Simulation summary

amorphous InGaZnO4 of low density (5.53 g/cm³), Zn atom (bonded to 4 O; 2.50 Å from the defect) at an O vacancy (charge 0; the missing O was bonded to 1 Ga and 2 Zn; nearest metals Zn at 1.7 Å, Ga at 1.9 Å, Zn at 2.5 Å, Zn at 3.3 Å and Ga at 3.8 Å); LAK on r2SCAN geometries (remark: such values missed their lab check; a learned potential made the glass; it may ionize in a larger cell); quadrupole coupling C_Q of ⁶⁷Zn: -31.4 MHz